Simulation summary

* Nb4N5 on c-BN(001): r²SCAN with HSE06 band edges (remark: this method failed its lab check) electron Schottky barrier 2.85 eV, hole Schottky barrier 2.93 eV
* fcc Ni(110)/orthorhombic Zn2SnO4(010) [spinel (110)] interface: r²SCAN+rVV10 shortest nearest-neighbor distance across the interface 1.87 angstrom, interface dipole Δ -0.58 eV
* InAlP (6.25% In)/AlAsP (75% P) heterojunction, coherently strained to (001)-oriented In0.25Al0.75P: HSE06 with spin–orbit coupling barrier height for electrons going from In0.0625Al0.9375P to AlAs0.25P0.75 0.027 eV, barrier height for holes going from In0.0625Al0.9375P to AlAs0.25P0.75 -0.088 eV, calculated energy gap of In0.0625Al0.9375P 2.082 eV, calculated energy gap of AlAs0.25P0.75 2.021 eV
* orthorhombic Ca3SiO(100)/cubic BeS(110) junction: r²SCAN+rVV10 with HSE06 band edges barrier height for holes going from Ca3SiO to BeS 3.54 eV, barrier height for electrons going from BeS to Ca3SiO 0.01 eV
* Fm-3m DyH2(110) on Cmc21 Ca3Ti2O7(100): r²SCAN+rVV10 shortest nearest-neighbor distance across the interface 2.25 angstrom, interface dipole Δ 0.29 eV
* trigonal CaCd2P2(0001)/chalcopyrite AgGaTe2(110) interface: r²SCAN+rVV10 work of separation W_sep 0.44 J/m2, shortest nearest-neighbor distance across the interface 2.39 angstrom, interface dipole Δ -1.08 eV
* CsCl-type YbPd(110) deposited on tetragonal CaO2(001): r²SCAN+rVV10 with HSE06 band edges (remark: this method failed a lab check: a barrier's change between two metals on one substrate) electron Schottky barrier 1.74 eV, hole Schottky barrier 3.37 eV
* TiCr2 on AlP(001): r²SCAN with HSE06 band edges (remark: this method failed its lab check) electron Schottky barrier 0.63 eV, hole Schottky barrier 1.62 eV